Calculated properties

Task: estimate the DFT-r2SCAN result for the (100) surface of ZrMoO5 (C2/c).
Answer: adsorption energy of whole H2 in r2SCAN -0.19 eV

Task: estimate the DFT-r2SCAN result for Ga14AlWO24 (P1).
Answer: volume 11 Å³/atom